Calculated properties

Q: What does M06-SX give for rhombohedral calcium lanthanum vanadium oxide (CaLa₂VO₆) [R3̄]?
A: The calculated VBM–CBM gap is 3.6 eV.

Q: What does vdW-DF-cx give for ZrRuAl2 [F-43m]?
A: The calculated VBM–CBM gap is 0.3 eV.